Simulation summary

GaAl2As2Sb (space group Imm2, no. 44), (010) slab, film thickness 6.2 Å / HSE12s / valence band maximum below the vacuum level 5.06 eV
BaCaPb (space group Pnma, no. 62), (001) slab, film thickness 9.6 Å / PBEsol / valence band maximum below the vacuum level 2.44 eV
Mg2Cd2ZnS5 (space group Cm), (010) surface, 8.0 Å film / PBEsol / valence band maximum below the vacuum level 6.25 eV
ordered In0.8Ga0.2As0.6Sb0.4 (space group R3m, no. 160), (11-20) slab, film thickness 6.6 Å / HSE06 / valence band maximum below the vacuum level 5.15 eV
CsAgCl2, (001) film, about 11 Å thick / HSE06@PBE / valence band maximum below the vacuum level 6.58 eV
Ba2MgBi2 (space group Cmc21), (110) surface, 19.2 Å film / HSEsol / valence band maximum below the vacuum level 3.08 eV
RbMgMnCl6 (space group C2, no. 5), (100) slab, film thickness 13.0 Å / PBEsol / valence band maximum below the vacuum level 6.51 eV
ordered ZnS0.4Se0.2Te0.4 (space group Cm, no. 8), (010) slab, film thickness 8.1 Å / HSE06 / valence band maximum below the vacuum level 6.20 eV
Ag2SO3 (space group P21/c), (001) surface, 4.7 Å film / r2SCAN+D4 / valence band maximum below the vacuum level 6.10 eV
InAl2Sb3 (space group C2, no. 5), (100) slab, film thickness 13.3 Å / PBEsol / valence band maximum below the vacuum level 4.75 eV
MgBiS2Br, (100)-oriented film, ~13 Å thick, indexed on the ordered crystal's axes, outermost Bi replaced by In / HISS / valence band maximum below the vacuum level 6.15 eV
ordered Rb0.5K0.5CdAs (space group P-3m1, no. 164), (11-20) slab, film thickness 4.5 Å / HISS / valence band maximum below the vacuum level 3.37 eV
Sr2CoPtO6 (space group I4/m, no. 87), (100) slab, film thickness 5.2 Å / HSE06 / valence band maximum below the vacuum level 6.22 eV
Ga3P2As (space group Cc), (010) surface, 17.5 Å film / HISS / valence band maximum below the vacuum level 5.87 eV
ordered Mg0.5Cd0.5S0.5Se0.5 (space group Pmn21, no. 31), (100) slab, film thickness 10.4 Å / r2SCAN+rVV10 / valence band maximum below the vacuum level 6.29 eV
Cs2SnBr4I2 (space group I4/mmm), (100) surface, 15.9 Å film / AM05 / valence band maximum below the vacuum level 6.11 eV
MoSTe (space group Imm2), sheet, 2 layers / HSE06 / valence band maximum below the vacuum level 5.35 eV
ilmenite-type nickel titanium oxide, (11-20) slab, film thickness 5.0 Å / LDA+U (remark: not the ground state) / valence band maximum below the vacuum level 6.67 eV
ordered PdSe0.5S1.5 (space group Pc, no. 7), free-standing 2D crystal, 1-layer-thick film / rVV10 / valence band maximum below the vacuum level 5.48 eV
ordered Mg0.5Cd0.5S (space group Pmc21, no. 26), (010) slab, film thickness 21.1 Å / r2SCAN+D3(BJ)-ATM / valence band maximum below the vacuum level 6.64 eV
ordered Sc0.2In0.8N, (100)-oriented film, approximately 7 Å thick, {310} in cubic notation, with aluminum replacing the outermost indium / PBEsol / valence band maximum below the vacuum level 4.88 eV
Mg2CdS3 (space group Fdd2, no. 43), (010) slab, film thickness 6.0 Å / HLE17 / valence band maximum below the vacuum level 7.30 eV
RbCaSb, (100)-oriented film, thickness t ≈ 11 Å / vdW-DF3-opt2 / valence band maximum below the vacuum level 3.52 eV
CaZnSbH (space group R3m, no. 160), (11-20) slab, film thickness 6.4 Å / HSE06 / valence band maximum below the vacuum level 4.68 eV
lead hafnium oxide (PbHfO3) (space group P21/m, no. 11), (010) slab, film thickness 10.3 Å / HSEsol / valence band maximum below the vacuum level 5.79 eV
YCuOSe (space group P4/nmm, no. 129), (100) slab, film thickness 5.8 Å / HISS / valence band maximum below the vacuum level 4.11 eV
lead(IV) oxide (PbO2) (space group C2/m, no. 12), (110) slab, film thickness 8.8 Å / HSE06 / valence band maximum below the vacuum level 7.84 eV
copper germanium sulphide (Cu2GeS3) (space group Imm2, no. 44), (100) slab, film thickness 3.7 Å / r²SCAN / valence band maximum below the vacuum level 5.04 eV
Rb4GaI5 (space group I4), (100) surface, 11.2 Å film / WC / valence band maximum below the vacuum level 4.91 eV
Ba3Lu2O6 (space group I4/mmm, no. 139), (101) slab, film thickness 12.6 Å / PBEsol / valence band maximum below the vacuum level 4.09 eV
CsZnInP2 (space group C2/m), (110) surface, 11.9 Å film / LDA / valence band maximum below the vacuum level 3.39 eV
WMo2S5Te (space group Cm), sheet, 2 layers / r²SCAN (remark: doubtful) / valence band maximum below the vacuum level 4.53 eV